Simulation summary

evGW@r²SCAN predicts that orthorhombic In<sub>3</sub>Ga<sub>3</sub>P<sub>4</sub>As<sub>2</sub> [#21] (1:1 superlattice) has a theoretical band gap of 1.47 eV.

HSE06 gives HgCu2SbSe2S2 [Cm] (2 + 2 superlattice) a theoretical band gap of 0.00 eV.

PBEsol gives orthorhombic ordered CrCoAl<sub>0.5</sub>Ga<sub>0.5</sub> [#39] (2:2 superlattice) a volume of 11.5 Å³ per atom.

r²SCAN+D4 predicts that cubic CaCuBi [#216] has a density of states within about 0.4 eV of the Fermi level of 0.067 states/eV per atom.

RPA@r²SCAN gives RbAuC2 [P4/mmm] a formation energy of 0.16 eV per atom.

LDA gives Pd2Pt2NiCu3 [P4/mmm] (2 + 2 superlattice) a density of states within about 0.4 eV of the Fermi level of 1.017 states/eV per atom, a spin polarisation near the Fermi level of -16.36 %, a largest spin moment on one atom of 0.719 μB, a magnetocrystalline anisotropy (positive for an easy axis) of -0.042 meV/atom, a magnetocrystalline anisotropy per volume (positive for an easy axis) of -0.525 MJ/m³ and an orbital moment of the most magnetic element of 0.038 μB.

r2SCAN gives monoclinic ordered Hf<sub>3</sub>Sn<sub>0.5</sub>Ge<sub>0.5</sub>N [#12] (2:2 superlattice) a mean distance from Ge to its 8 nearest neighbours of 2.779 Å and a mean distance from Sn to its 8 nearest neighbours of 2.911 Å.

LDA predicts that monoclinic MnPtSe<sub>4</sub> [#12] has a reflectance at 589 nm of 54.97 %, a refractive index at 589 nm of 3.427, an extinction coefficient at 589 nm of 3.293, a refractive index at 193 nm of 1.409 and an extinction coefficient at 193 nm of 1.437.

OFR2 predicts that tetragonal MgTaPt<sub>2</sub> [#123] has a formation energy of -0.75 eV per atom.

PBEsol gives hexagonal Hf<sub>3</sub>Zr<sub>3</sub>GeBi<sub>2</sub> [#174] (1:1 superlattice) a volume of 21.9 Å³ per atom.

r2SCAN gives tetragonal HgGeBiSb [#81] (2:2 superlattice) a volume of 33.2 Å³ per atom.

HSE06@PBE gives 4H-ZnSe a theoretical band gap of 2.32 eV. Experiment gives ZnSe (F-43m) a band gap of 2.8 eV (bulk).

PET-MAD-S 1.6 (machine-learned potential) predicts that tetragonal YIrAs [#109] has a volume of 20.2 Å³ per atom.

PBEsol gives hexagonal Pu<sub>2</sub>Ir<sub>3</sub>Rh<sub>3</sub>B<sub>4</sub> [#191] (1:1 superlattice) a volume of 13.0 Å³ per atom.

r²SCAN+SOC gives hexagonal HfRuGe [#187] a formation energy of -0.59 eV per atom.

HSE06 gives MoP2 [Cmc21] a volume of 14.4 Å³ per atom.